BiIrSe in P213; strained cells' levels (r2SCAN, without spin-orbit coupling); conduction-band deformation potential: 4.4 eV
tetragonal AgHg₂AlTe₄(101) in I4̄; r2SCAN meta-GGA (remark: may be polar); surface formation energy: 0.27 J/m^2
monoclinic Na₂MgZr(PO₄)₂(SO₄) in Cc; r2SCAN+rVV10; bulk elastic modulus: 79 GPa
tetragonal In₂SnS in I4̄2d; HSE06 hybrid DFT; computed bandgap energy: 0.20 eV
alpha-SrSiO3 in C2/c; HSE06 hybrid DFT; computed direct gap Eg^dir: 6.47 eV; density: 3.63 g/cm^3; formation energy with respect to competing phases: -67 meV atom⁻¹ [experiment: density = 3.65 g/cm³ (monoclinic)]
monoclinic Ca₅P₈ in C2/m; r2SCAN meta-GGA; electronic part of the relative permittivity at the r²SCAN level: 8.34
triclinic Al₂(C₈H₂₂N₂)(PO₄)₂F₂ in P1̄; r2SCAN+D4; formation enthalpy: -1.05 eV/atom
rhombohedral YGeTe₃ in R3̄; HSE06 hybrid DFT; computed bandgap energy: 1.37 eV